Calculated properties

niobium trialuminide (space group I4/mmm), Si diffusion via vacancies, substitutional on the Al site, paired with V_Al; r2SCAN meta-GGA (remark: not checked against measurements; activation energies built on it missed their lab check); Em in the (001) plane 1.25 eV; upper-bound activation energy for migration in three dimensions 1.45 eV; highest transition-state energy among the impurity hops, referenced to the ground-state impurity–vacancy complex 1.20 eV
bare, unpassivated NiSi(010) (space group No. 62, Pnma setting, b shortest), surface Ni atom (bonded to 4 Si, and to C of the adsorbate; 0.3 Å above the adsorbate-free surface's top heavy atom; one of 2 alike) beside intact adsorbed dicobalt hexacarbonyl tert-butylacetylene, adsorption density 0.44 nm⁻²; RPBE ΔSCF on r2SCAN+rVV10 geometries (remark: its lab check passed, but had no case like this; the thin slab distorts; the surface is metastable, as it has a lower form; partly dissociated, with a bond stretched by over 18%; a bond of the surface opens); Ni 2p3/2 binding energy shift relative to the substrate peak -0.45 eV
O diffusion in bulk hcp Ti; RPBE (remark: the same calculation in r2SCAN missed its lab check); activation energy of diffusion, Ea, with any defect formation energy included 1.93 eV
3C-SiC (space group F-43m) with 1.56% of the Si atoms replaced by Ti (7.6×10²⁰ cm⁻³), periodically doped with neutral impurities, r2SCAN cell parameters from before doping, excluding SOC; TASK on r2SCAN geometries (remark: the same calculation in HSE06 missed its lab check); calculated dopant-induced band-gap change ΔEg between host-derived band edges 0.050 eV
first TS of the aqueous Ga(OH)₂(H₂O)-OGa(OH)₂(H₂O) + HBr reaction (Ga-O bond breaking, cluster model of Ga₂O₃), 3 further explicit waters, etchant at 1 mol/L, its parts already together, a path on which the metal first binds the new group; at this point: Ga-Br forms and H transfer; ωB97M-V/SMD//B3LYP-D4; WBI(Ga–O_leaving) 0.48; central Ga atomic charge (IAO) 1.24 e; IAO charge q(O) of the leaving atom -0.81 e; Ga-Br Wiberg bond order (forming bond) 0.36
alpha-aluminium oxide, nearest-neighbor Ga_Al–Zn_Al pair, charge +1, spin 1, about C1 symmetry, nucleus: O with 3 Al at 1.89 to 2.03 Å and 1 Zn at 2.23 Å, with the most spin; HSE06 hybrid DFT (remark: HSE06, which gave the structure, may spread the hole too far); p-orbital spin population in the atom's PAW sphere 0.510 electrons
InP (space group F-43m), recoiling In atom, bonded to 4 P, 144-atom cell at 0 K, kicked along [-1 -0.72 0.65], 11° from pointing at a bonded neighbour, on a line that passes 0.5 Å from the P atom 2.5 Å ahead; r2SCAN molecular dynamics (remark: not checked against measurements; from the kinematics of one head-on collision with a free atom); minimum hydrogen ion kinetic energy to reach the recoil threshold for any stable defect 475 eV; minimum helium ion kinetic energy to reach the recoil threshold for any stable defect 126 eV; minimum boron ion kinetic energy to reach the recoil threshold for any stable defect 52.1 eV; minimum fluorine ion kinetic energy to reach the recoil threshold for any stable defect 33.7 eV; minimum argon ion kinetic energy to reach the recoil threshold for any stable defect 21.4 eV; minimum arsenic ion kinetic energy to reach the recoil threshold for any stable defect 17.2 eV
product-side complex in the gas-phase protolytic ligand exchange Co(CH₂CHCH₂)(CO)₃ + H₂O₂ → Co(OOH)(CO)₃ + CH₃CHCH₂, singlet state; PBE0-D3(BJ)//ωB97X-D3(BJ) (remark: not checked against measurements); H_rel (298 K, separated reactants as zero) 2.8 kJ/mol
the reactant complex of the gas-phase protolysis WO(NH2)Cl3 + NH3 → WO(NH2)2Cl2 + HCl, singlet; ωB97X-D3(BJ); entropy relative to the separated reactants at 298 K and 1 bar -153.2 J/(mol K); sum of Hirshfeld atomic charges Σq over the fragment from reactant 1 -0.27 e
monoclinic hafnium dioxide, nearest-neighbor Nb_Hf–V_O pair, net charge -2, electron spin 1/2, host O site with 4 bonds to Hf averaging 2.20 Å, symmetry close to C1; PBEsol on HSE06 geometries; total spin population on the Hf atoms 0.11 electrons; total spin population on the Nb atoms 0.65 electrons; total spin population on the O atoms 0.24 electrons
Cl at the fcc Au Σ5 (210)[001] symmetric tilt GB, solute swapped for an Au atom 1.4 Å from the plane of the boundary, one per 0.76 nm² of boundary area; r2SCAN meta-GGA (remark: this method missed its lab check); segregation energy from substitutional solution in bulk gold (negative when the solute is bound) -0.68 eV
alpha-quartz silicon dioxide, Tc_Si, net spin moment: 2 μB for charge +1, 1 μB for charge 0; DD-r2SCAN (remark: the spin is unsure; such values missed their lab check); Franck–Condon shift dFC in charge state +1, from the geometry of charge state 0 1.29 eV; Huang–Rhys factor in charge state +1, starting from the geometry of charge state 0 33; energy of the effective phonon mode at charge +1, 1D configuration coordinate for the +1/0 transition 32 meV; Franck–Condon shift dFC in charge state 0, from the geometry of charge state +1 1.29 eV; Huang–Rhys factor in charge state 0, starting from the geometry of charge state +1 30; energy of the effective phonon mode at charge 0, 1D configuration coordinate for the +1/0 transition 36 meV
a regular Si-O bond near the interface of SiO2 on Si0.75Ge0.25(001) strained to Si, 0.8 Å into the amorphous SiO2 from interface 1, total charge 0, reaction: Si-O + NH3 → Si-NH2 + H-O; r2SCAN+rVV10 (remark: one path at one site in one model; may include a change elsewhere in the stack; not checked against measurements); energy change from the isolated neutral site and gaseous NH₃ to the initial state 0.09 eV; transition-state energy, ETS, with the bare neutral site and NH₃ in the gas phase as the energy zero 2.41 eV; final-state energy, EFS, with the bare neutral site and NH₃ in the gas phase as the energy zero 2.02 eV
bimolecular surface reaction of Al(CH₃)₃ and RhCl(CO)₂ adsorbates to Al(CH₃)₃Cl and Rh(CO)₂ adsorbates on the (100) face of rhodium; harmonic transition-state theory on rev-vdW-DF2 (remark: this method missed its lab check on barriers; DFT didn't follow the whole path); log₁₀(k1/s⁻¹), forward step, per site with θ = 1 for each adsorbed reactant, T = 200 °C 4.8; log₁₀(k1/s⁻¹), forward step, per site with θ = 1 for each adsorbed reactant, T = 300 °C 6.7; log₁₀(k1/s⁻¹), forward step, per site with θ = 1 for each adsorbed reactant, T = 400 °C 8.1; log10 of the reverse rate coefficient in s⁻¹ per surface site at 300 °C, for unit coverages of the reacting species 13.1
reaction CH₃CH₂OH* → CH₃CH₂O* + H* on Ru(0001) precovered with 2.9 TMM per nm², 1.02 nm² cell, tmm: trimethylenemethane; optB88-vdW//rev-vdW-DF2 (remark: the same calculation in rev-vdW-DF2 missed its lab check on clean surfaces' barriers; it binds differently on the clean surface); transition-state energy relative to that on the clean surface, both referenced to the gas phase 0.49 eV
non-crystalline In–Ga–Zn oxide with [In]:[Ga]:[Zn] = 5:1:6, O atom (bonded to 3 In; 3.95 Å from the defect) at interstitial H (charge -1; as a hydroxyl; nearest metals Zn at 2.4 Å, Zn at 2.4 Å, In at 2.6 Å, In at 2.7 Å and Ga at 3.1 Å); r2SCAN meta-GGA (remark: such values missed their lab check; a learned potential made the glass; it may ionize in a larger cell; metals trap two of the electrons, and in HSE06 such forms are almost never as stable as charge +1); ¹⁷O quadrupole coupling constant (C_Q) 4.91 MHz; ηQ 0.66
reactant complex (RC) of the protolysis RhF₆(g) + HCOOH(g) → Rh(HCOO)F₅(g) + HF(g), spin quartet; ωB97X-D3(BJ); interatomic distance R(Rh-F) for the bond cleaved during the reaction 2.04 angstrom; rhodium-fluorine bond order from Mayer analysis for the bond that the reaction breaks 0.40; interatomic distance R(H-O) for the bond cleaved during the reaction 1.31 angstrom; hydrogen-oxygen bond order from Mayer analysis for the bond that the reaction breaks 0.36; Rh-O internuclear distance for the bond formed in going from reactants to products 3.66 angstrom; MBO of the Rh–O bond that forms in the reaction 0.00
ferroelectric orthorhombic (Pca2_1) Hf₀.₅Zr₀.₅O₂(111) sandwiched between short-circuited Ir(111) electrodes, 6 cation planes thick, ordered alloy, fcc Ir strained to fit the film, abrupt single-domain model, polarization counted from cubic fluorite, with 1/2 N added for each outermost cation at its top interface, polarized toward the top interface, planes counted from the interface that the polarization points away from; r2SCAN+rVV10 (remark: not checked against measurements); average cation Bader charge in cation layer 1 2.61 e; average cation Bader charge in cation layer 2 2.67 e; average cation Bader charge in cation layer 3 2.67 e; average cation Bader charge in cation layer 4 2.67 e; average cation Bader charge in cation layer 5 2.67 e; average cation Bader charge in cation layer 6 2.60 e
non-crystalline In–Ga–Zn oxide with [In]:[Ga]:[Zn] = 10:1:1, Ga atom (bonded to 4 O at 1.82 to 1.91 Å), pristine structure from quench run 7; r2SCAN with semicore states (remark: such values missed their lab check; a learned potential made the glass); NQCC C_Q for Ga-71 19.6 MHz
OsAl (space group Pm-3m), Arᵢ, argon pressure of 1 bar, provided no compound is formed; r2SCAN meta-GGA (remark: not checked against measurements; the small cell strains the interstitial, raising its energy); log10 of the equilibrium concentration of dissolved Ar in atoms per host atom at 100 °C -175.9; log10 of the equilibrium concentration of dissolved Ar in atoms per host atom at 400 °C -100.3; log10 of the equilibrium concentration of dissolved Ar in atoms per host atom at 800 °C -65.2
niobium mononitride (space group P-6m2), Ir diffusion via vacancies, substitutional on the N site, paired with V_N; PBEsol on r2SCAN geometries (remark: not checked against measurements; activation energies built on it missed their lab check); Em in the (001) plane 3.23 eV; upper-bound activation energy for migration in three dimensions 4.10 eV; highest transition-state energy among the impurity hops, referenced to the ground-state impurity–vacancy complex 3.23 eV
clean Si(001)-2×1, band of the Ge-H stretch of GeH2 bonded to Ge (one mode per cell) at the reacting site after the step Ge2H6(g) → Ge2H5* + H* (at the two atoms of one dimer (bare Ge and bare Ge)), 2.4 nm² cell; r2SCAN+rVV10 (remark: the product may have lower forms); mean length of the bonds involved in the stretch 1.534 angstrom; bond-parallel Cartesian force constant k∥ between the two bonded atoms 15.5 eV/Å²
aluminum (110) surface, bare before adsorption, with 6.7 × 10¹⁴ I atoms/cm² adsorbed, lateral cell area of 0.90 nm²; r2SCAN+rVV10; ⟨q_Bader⟩ after modification, surface Al coordinated by 1 added I 0.39 e
bare (111) surface of cubic bixbyite In₂O₃, C atom (bonded to 3 F and C; one of 2 alike) of intact adsorbed hexafluoroacetylacetone (enol), adsorption density 0.56 nm⁻²; r2SCAN ΔSCF on r2SCAN+rVV10 geometries (remark: its lab check passed, but had no case like this); C 1s core-level binding energy (CLBE, from the surface's pre-adsorption vacuum level, aligned to one measured peak) 296.97 eV
InGaZnO₄ quenched into the amorphous state at 270 K ps⁻¹, O atom (bonded to 2 In and 1 Ga; 3.90 Å from the defect) at an O vacancy with one H 4.0 Å away (charge +1; as H on metal; the missing O was bonded to 1 In and 2 Zn; the metals nearest to the vacant site are Zn at 1.8 Å, In at 2.2 Å, Zn at 2.3 Å, In at 2.8 Å and Ga at 3.1 Å); HSE06 on r2SCAN geometries (remark: such values missed their lab check; a learned potential made the glass; includes a lasting rearrangement of the glass); ¹⁷O quadrupole coupling constant (C_Q) 4.04 MHz
reaction of Ga(CH₃)₂(OH) with H₂O to form Ga(CH₃)(OH)₂ and CH₄ in the gas phase; ωB97X-D3(BJ); molar reaction entropy ΔrS at T = 298 K and p = 1 bar -17.6 J/(mol K); ΔZPVE from reactants to products 4.2 kJ/mol
beta-gallia (space group C2/m), nearest-neighbor Hf_Ga–Oᵢ pair, minimum-energy configuration at every charge state; HSE06 hybrid DFT (remark: the pair may not be bound; the supercell may bias an open shell's anisotropy; not checked against measurements); ∂E^f/∂ε_biax, (001) plane, tensile ε > 0, q = +2, EF = VBM -254 meV/%; formation energy change per unit tensile strain under [100] uniaxial stress, q = +2, EF at the valence band maximum -22 meV/%
antiferrodistortive strontium titanium oxide, nearest-neighbor F_O–Mg_Ti pair, charge 0, spin 1/2, on the O site with 4 Sr and 2 Ti at a mean 2.49 Å, about C1 symmetry, nucleus: F with 1 Mg at 2.02 Å, 1 Ti at 2.13 Å and 2 Sr at 2.63 Å, part of the defect, 2.84 Å from the atom with the most spin; r2SCAN on HSE06 geometries (remark: this charge is never the stable one; some of the distortion may be the host's own); site spin magnetisation (Voronoi-cell integration) -0.001 electrons
4H-silicon carbide, W_Si, 4H, Si(k) site, charge state +1, 1 unpaired electron, free-carrier scattering neglected, defect concentration 1×10²⁰ cm⁻³, directionally averaged; r2SCAN + T-matrix and Boltzmann transport (remark: this method missed its lab check on dopants that give free carriers; the defect's scattering is probably a little low; leaves out scattering by the defect's spin or reorientation; rough, as its electronic state depends on the k-points); lattice contribution to thermal conductivity at 300 K including boundary scattering with Lb = 20 nm 24.1 W m⁻¹ K⁻¹; lattice contribution to thermal conductivity at 300 K including boundary scattering with Lb = 100 nm 47.4 W m⁻¹ K⁻¹; lattice contribution to thermal conductivity at 300 K including boundary scattering with Lb = 1000 nm 68.6 W m⁻¹ K⁻¹
thermal ALD of Ir on Ir(111) using IrH(PF₃)₄ and H₂, doses: 10 Pa for 2 s then 100 Pa for 10 s, with 5 s purges; a mean-field microkinetic model on optB88-vdW//rev-vdW-DF2 (worse than guessing on published processes) (remark: this model missed its lab check; no growth of Ir; that may be false, as this functional puts deposition too far uphill); net Ir loading per cycle at T = 300 °C 0.062 atoms/nm²
Mn single atom + 2 V_Se2 (adjacent columns) in free-standing 1H-MoSe₂ monolayer, at its most stable site; r2SCAN+rVV10; perpendicular distance from the mid-plane of the sheet 1.82 angstrom; net Bader charge of Mn 0.88 e; Mn magnetic moment (Hirshfeld) 4.22 μ_B; net spin moment 5 μ_B; shortest Mn-Se distance 2.49 angstrom; shortest Mn-Mo distance 2.68 angstrom
short-circuited Rh(001)/KNbO₃(001)/Rh(001) capacitor with a tetragonal P4mm film, 16 cation planes from NbO₂ at the bottom to KO at the top, Rh (fcc) strained to the film's in-plane cell, sharp-interface monodomain model, P directed bottom to top after flipping spontaneously; TASK on r2SCAN+rVV10 geometries (remark: the same calculation in HSE06 missed its lab check; a band edge is near the Fermi level in r2SCAN+rVV10, so carriers may spill into the film); electron injection barrier at the electrode from which the polarization points away 0.37 eV; electron barrier Φe at the interface with positive bound polarization charge 0.22 eV; hole injection barrier at the electrode from which the polarization points away 2.07 eV; depth of the valence-band maximum below the electrode Fermi level (P toward the interface) 2.22 eV